Simulation summary

formula & space group & case & functional & remark & result \\
\hline
CdPb2Se2Te(11-20) surface & P-3m1, no. 164 & slab thickness = 8.6 Å & TASK & - & ionisation energy 5.05 eV \\
Ga4Pd3PtCa2 & P-4m2, no. 115 & - & HISS & - & density of states N(E) averaged over approximately EF ± 0.4 eV 0.370 states/eV per atom \\
WNbTaSi6(1 1 0) surface & Fmm2, no. 42 & slab thickness = 8.0 Å & DFT-PBEsol & - & computed E_gap 0.00 eV \\
CoAlMoTi3 & Amm2, no. 38 & - & DFT-r2SCAN & - & average distance from Co to its 8 nearest neighbors 2.691 Å \\
GaInAg2Ca4 & R-3m, no. 166 & - & DFT-r2SCAN & - & a-axis length 5.261 Å; unit cell dimension c 25.73 Å; ρ 4.528 g/cm3; ⟨dNN⟩ 3.170 Å; shortest nearest-neighbor distance 3.128 Å \\
Mg2GeSiN4 & Pmn2_1, no. 31 & Fe on the Si site (Fe_{Si}), 1/4 substitution & DFT-PBEsol & - & substitution energy 4.74 eV \\
Hf3NbCN2 & I4mm & W substituting for Hf (4-fold site), 1 in 15 & DFT-r2SCAN & - & density of states N(E) averaged over approximately EF ± 0.4 eV 0.383 states/eV per atom \\
TiRb2Br4I2(0 1 0) surface & C2/m, no. 12 & slab thickness = 15.0 Å & DFT-PBEsol & - & computed smallest direct gap 1.191 eV \\
Al3Pt2La & P6/mmm, no. 191 & neutral antisite Pt on the Al sublattice (Pt_{Al}), calculated in a cell of 36 atoms & DFT-HSE06 & - & density of states N(E) averaged over approximately EF ± 0.4 eV 0.438 states/eV per atom \\
BaRhPdSb2 & - & (100) film, about 9 Å thick (on the ordered crystal's own axes), with Co for the outermost Rh & mBEEF & - & net magnetization 0.15 μ_B/atom \\
Pt & Fm-3m & Nb substituting for Pt, 6.25% Nb & DFT (LDA) & - & density of states N(E) averaged over approximately EF ± 0.4 eV 1.192 states/eV per atom \\
ScRbTe2(11-20) surface & R-3m, no. 166 & slab thickness = 10.6 Å & DFT (LDA) & - & ionisation energy 4.27 eV \\
ZrMnNa2Se4 & P2/m, no. 10 & neutral native Zr interstitial (Zr_{i}), pure-element reservoirs, 32-atom supercell & DFT-r2SCAN & not the ground state & formation energy -0.09 eV \\
KCsSeF6 & P312, no. 149 & neutral interstitial Li (Li_{i}), calculated in a cell of 27 atoms & AM05 & - & computed width of the largest electronic gap close to EF 2.838 eV; computed energy gap between occupied and unoccupied states 0.000 eV \\
Ga4NPAs2 & Amm2, no. 38 & neutral As vacancy defect (Vac_{As}), pure-element reservoirs, 32-atom supercell & mBEEF & doubtful: it includes the strain energy of another functional's geometry & formation energy 2.20 eV \\
cubic antiperovskite Na3SeH & - & - & DFT-HSE06 & - & VRH shear modulus G 22.28 GPa; Hill Young's modulus EH 53.23 GPa; elastic tensor component C11 60.89 GPa; elastic tensor component C12 13.15 GPa; elastic tensor component C44 21.27 GPa; isotropic Poisson ratio (VRH) 0.195 \\